Y3InN4 (Cmmm) by revPBE (remark: doubtful: it includes the strain energy of another functional's geometry) → energy relative to the C2/m order with 42% unlike pairs 1.070 meV/atom
orthorhombic In1 Lu3 N4 (Cmmm, #65) by PET-MAD-S 1.6 (machine-learned potential) → energy relative to the C2/m order with 42% unlike pairs 0.553 meV/atom